{"compound": "HfO2", "space_group": "Pca21", "system": "Al on Hf's site next to Si on Hf's site, in its lowest form at each charge", "method": "DD-r²SCAN", "remark": "not checked against measurements", "lowest eigenvalue of the elastic dipole tensor in charge state -3, with the Fermi level at the VBM (positive for lattice expansion) [eV]": 2.0, "second-largest principal value of the elastic dipole tensor Pij at q = -3 with the Fermi level at the valence band edge (positive sign for expansion) [eV]": 14.5, "largest principal elastic dipole component, q = -3, Fermi level referenced to and set at the VBM (positive sign for lattice dilation) [eV]": 25.3}